DFT results

[PBEsol] CaC2-type lanthanum dicarbide, (0 0 1) surface, 19.6 Å film: work function φ = 4.18 eV
[PW91] NiCu4 in C2/m, (100) surface, 7.1 Å film: work function φ = 4.49 eV
[PW91] hexagonal VSe (vanadium monoselenide) in P63/mmc, hexagonal, (11-20) surface, 7.3 Å film (remark: not the ground state): work function φ = 4.36 eV
[vdW-DF-cx] TiPt3, (111) surface slab, about 9 Å thick, with Pd for the outermost Pt: work function φ = 4.98 eV